First-principles data

At the GGA-PBEsol level, a (100) surface slab of MgRh2Zn2 (thickness ≈ 14 Å, indices referred to the ordered cell, Al substituted for the outermost Zn) shows a mean nearest-neighbour distance of 2.524 Å, a distance between the outermost atomic planes of 12.74 Å and a distance from a substituted site to the nearest host atom in the film of 2.400 Å.

At the r²SCAN level, the SrTiIr (100) surface (P4/nmm) (4.3 Å thick film) shows a mean nearest-neighbour distance of 2.617 Å, a slab thickness between the outermost nuclei of 2.662 Å and a min. internuclear distance of 2.380 Å.

According to r²SCAN, the CuGe2As3 (010) surface (Imm2) (17.7 Å thick film) has a mean nearest-neighbour distance of 2.403 Å, a slab thickness between the outermost nuclei of 16.42 Å and a min. internuclear distance of 2.340 Å.

At the GGA-PBEsol level, a (101) surface slab of ScZrSe (thickness ≈ 10 Å, indices referred to the ordered cell, Ge substituted for the outermost Sc) shows a mean nearest-neighbour distance of 2.612 Å, a distance between the outermost atomic planes of 10.21 Å and a distance from a substituted site to the nearest host atom in the film of 2.560 Å.

At the r²SCAN level, the Hf3N2 (10-11) surface (R-3c) (4.6 Å thick film) shows a mean nearest-neighbour distance of 2.106 Å, a slab thickness between the outermost nuclei of 3.554 Å and a min. internuclear distance of 2.059 Å.

At the r²SCAN level, the MgTiZn2 (110) surface (Fm-3m) (6.7 Å thick film) shows a mean nearest-neighbour distance of 2.699 Å, a slab thickness between the outermost nuclei of 4.986 Å and a min. internuclear distance of 2.646 Å.

At the r²SCAN level, the BaPdAgZn (11-20) surface (R3m) (9.0 Å thick film) shows a mean nearest-neighbour distance of 2.751 Å, a slab thickness between the outermost nuclei of 7.211 Å and a min. internuclear distance of 2.519 Å.

According to HSE, the GeSiN2O (010) surface (Cc) (8.5 Å thick film) has a mean nearest-neighbour distance of 1.673 Å, a slab thickness between the outermost nuclei of 7.144 Å and a min. internuclear distance of 1.603 Å.

According to GGA-PBEsol, the CoPt2Cu2 (11-20) surface (R3m) (5.3 Å thick film) has a mean nearest-neighbour distance of 2.455 Å, a slab thickness between the outermost nuclei of 3.994 Å and a min. internuclear distance of 2.281 Å.

At the r²SCAN level, the La3RhIn3Sn2 (10-10) surface (P-62m) (19.9 Å thick film) shows a mean nearest-neighbour distance of 2.965 Å, a slab thickness between the outermost nuclei of 18.35 Å and a min. internuclear distance of 2.822 Å.

According to GGA-PBEsol, the ReFeP (010) surface (Pnma) (3.7 Å thick film) has a mean nearest-neighbour distance of 2.331 Å, a slab thickness between the outermost nuclei of 2.541 Å and a min. internuclear distance of 2.278 Å.

According to r²SCAN, the (010) surface of La3In2 (Immm) (11.1 Å film) has a mean nearest-neighbour distance of 3.111 Å, a slab thickness between the outermost nuclei of 10.21 Å and a min. internuclear distance of 2.916 Å.

According to r²SCAN, the Ag7Cu2 (100) surface (C2/m) (4.3 Å thick film) has a mean nearest-neighbour distance of 2.660 Å, a slab thickness between the outermost nuclei of 3.538 Å and a min. internuclear distance of 2.419 Å.

According to r²SCAN, the SrMg2Bi2 (100) surface (C2/m) (9.8 Å thick film) has a mean nearest-neighbour distance of 2.981 Å, a slab thickness between the outermost nuclei of 8.802 Å and a min. internuclear distance of 2.814 Å.

According to r²SCAN, the Pd4BiAs3 (010) surface (Imm2) (6.0 Å thick film) has a mean nearest-neighbour distance of 2.533 Å, a slab thickness between the outermost nuclei of 4.895 Å and a min. internuclear distance of 2.480 Å.

According to HSE, the SrAuP (110) surface (P2_13) (9.3 Å thick film) has a mean nearest-neighbour distance of 2.596 Å, a slab thickness between the outermost nuclei of 8.001 Å and a min. internuclear distance of 2.328 Å.

According to r²SCAN, the Nb2CN (100) surface (Imm2) (6.0 Å thick film) has a mean nearest-neighbour distance of 2.107 Å, a slab thickness between the outermost nuclei of 4.262 Å and a min. internuclear distance of 2.016 Å.

At the GGA-PBEsol level, a (001) surface slab of PbF3 (thickness ≈ 9 Å, Cl substituted for the outermost F) shows a mean nearest-neighbour distance of 2.172 Å, a distance between the outermost atomic planes of 9.417 Å and a distance from a substituted site to the nearest host atom in the film of 2.401 Å.

At the r²SCAN level, the (11-20) surface of Ti2Ni3Cu (P-3m1) (4.1 Å film) shows a mean nearest-neighbour distance of 2.350 Å, a slab thickness between the outermost nuclei of 2.109 Å and a min. internuclear distance of 2.300 Å.

According to r²SCAN, the InGaNAs (11-20) surface (P3m1) (7.5 Å thick film) has a mean nearest-neighbour distance of 2.073 Å, a slab thickness between the outermost nuclei of 6.757 Å and a min. internuclear distance of 1.839 Å.

According to GGA-PBEsol, the In4GaP4Sb (010) surface (Imm2) (6.3 Å thick film) has a mean nearest-neighbour distance of 2.518 Å, a slab thickness between the outermost nuclei of 5.187 Å and a min. internuclear distance of 2.362 Å.

According to GGA-PBEsol, the Au2Ag7Ga2 (110) surface (C2/m) (4.6 Å thick film) has a mean nearest-neighbour distance of 2.659 Å, a slab thickness between the outermost nuclei of 3.357 Å and a min. internuclear distance of 2.596 Å.

According to HSE, the Ca3VN3 (001) surface (Cmcm) (12.5 Å thick film) has a mean nearest-neighbour distance of 2.060 Å, a slab thickness between the outermost nuclei of 10.14 Å and a min. internuclear distance of 1.786 Å.

According to r²SCAN, the Ti2Se3 (010) surface (P2_1/m) (3.5 Å thick film) has a mean nearest-neighbour distance of 2.444 Å, a slab thickness between the outermost nuclei of 2.856 Å and a min. internuclear distance of 2.400 Å.

According to r2SCAN+rVV10, an atomically thin sheet of CaTlTeI (R3m) (2-layer) has a mean nearest-neighbour distance of 3.158 Å, a distance between the outermost atomic planes of 14.09 Å and an average spacing between adjacent layers of 8.625 Å.

According to r²SCAN, the (010) surface of Fe3Si4 (C2/m) (9.0 Å film) has a mean nearest-neighbour distance of 2.330 Å, a slab thickness between the outermost nuclei of 7.494 Å and a min. internuclear distance of 2.309 Å.

According to HSE, the (001) surface of Ag2SO3 (P21/c) (14.1 Å film) has a mean nearest-neighbour distance of 1.774 Å, a slab thickness between the outermost nuclei of 14.13 Å and a min. internuclear distance of 1.472 Å.

According to r²SCAN, the (001) surface of Nb3Ga2C (P4132) (7.0 Å film) has a mean nearest-neighbour distance of 2.255 Å, a slab thickness between the outermost nuclei of 6.135 Å and a min. internuclear distance of 1.959 Å.

According to r²SCAN, the Au4Cu2Zn3 (001) surface (C2/m) (17.7 Å thick film) has a mean nearest-neighbour distance of 2.642 Å, a slab thickness between the outermost nuclei of 15.65 Å and a min. internuclear distance of 2.621 Å.

At the r²SCAN level, the (100) surface of Hf2TiN3 (P21/m) (10.8 Å film) shows a mean nearest-neighbour distance of 2.111 Å, a slab thickness between the outermost nuclei of 9.557 Å and a min. internuclear distance of 1.957 Å.

According to HSE, the Na4CdAs2 (11-20) surface (R-3m) (5.1 Å thick film) has a mean nearest-neighbour distance of 2.702 Å, a slab thickness between the outermost nuclei of 2.639 Å and a min. internuclear distance of 2.487 Å.

According to HSE, the (0001) surface of corundum-type In2O3 (R-3c) (7.3 Å film) has a mean nearest-neighbour distance of 2.058 Å, a slab thickness between the outermost nuclei of 5.029 Å and a min. internuclear distance of 1.978 Å.